Simulation summary

Calculations on the etch step (*Si)(*SiH)2SiCl + HCl(g) → (*SiH)2SiCl2 + *SiH (HCl breaking the Si-Si back bond) on (110) surface of silicon with every outermost atom terminated by a single hydrogen atom (periodic slab with a lateral area of 1.25 nm²) with transition-state theory on HSE06-D3(BJ)//r²SCAN+rVV10 (remark: r2SCAN+rVV10 missed its lab check on barriers) yield a log10 of the rate of crossing the barrier in s⁻¹ (from the gas at 1 Torr, per free site, 25 °C) of -31.5, a log10 of the rate of crossing the barrier in s⁻¹ (from the gas at 1 Torr, per free site, 250 °C) of -16.4, a log10 of the rate of crossing the barrier in s⁻¹ (from the gas at 1 Torr, per free site, 600 °C) of -8.3, a log10 of the rate constant of crossing the barrier in s⁻¹ (from the adsorbed state, 25 °C) of -25.5 and a log10 of the rate constant of crossing the barrier in s⁻¹ (from the adsorbed state, 250 °C) of -9.3.

Calculations on the reaction OH* + MeSO3H → O3SMe* + H2O (surface group's replacement) on α-cristobalite SiO$_{2}$(101) surface with a single-silanol density of 4.9 nm⁻² (1.63 nm² slab cell) with transition-state theory on ωB97M-V//r²SCAN+rVV10 (remark: not checked against measurements) yield a log10 of the rate of crossing the barrier in s⁻¹ (from the gas at 1 Torr, per free site, 200 °C) of 0.6, a log10 of the rate of crossing the barrier in s⁻¹ (from the gas at 1 Torr, per free site, 300 °C) of 0.5, a log10 of the rate of crossing the barrier in s⁻¹ (from the gas at 1 Torr, per free site, 400 °C) of 0.5, a log10 of the rate constant of crossing the barrier in s⁻¹ (from the adsorbed state, 100 °C) of 0.2, a log10 of the rate constant of crossing the barrier in s⁻¹ (from the adsorbed state, 200 °C) of 2.7 and a log10 of the rate constant of crossing the barrier in s⁻¹ (from the adsorbed state, 300 °C) of 4.4.